## monoclinic MnFe3Au2C2 [Pm]
PET-OMat-S (machine-learned potential) results
formation energy: 0.03 eV/atom

## tetragonal Mg2Os2P [P4/mbm]
PET-OMat-S (machine-learned potential) results
lowest optical phonon at the zone centre (negative if imaginary): 38.84 cm⁻¹

## orthorhombic RbCa2Cl5 [Immm], at a pressure of 4.5 GPa
PBEsol results
volume: 23.2 Å³/atom

## CaCoS2O8 [C2/m]
HSE06 results
lowest optical phonon at the zone centre (negative if imaginary): 37.59 cm⁻¹

## tetragonal Cu2In2SnSb [P-4m2]
PBEsol results
elastic constant C33: 108.3 GPa
elastic constant C44: 11.35 GPa
Drude plasma energy (mean over directions): 6.567 eV
Drude plasma energy (in the basal plane): 6.484 eV
Drude plasma energy (along c): 6.731 eV
resistivity times mean free path, ρλ (mean over directions): 12.50 10⁻¹⁶ Ω m²

## monoclinic Ba2TcH7 [Cm]
HSE06 results
transverse speed of sound in a polycrystal: 1.810 km/s
elastic Debye temperature: 249.6 K

## monoclinic KRb3AuICl2 [Pm]
MACE-MPA-0+D3(BJ) (machine-learned potential) results
formation energy: -1.56 eV/atom

## tetragonal NbPt2Zn3 [P4/mmm]
r2SCAN results
volume: 14.7 Å³/atom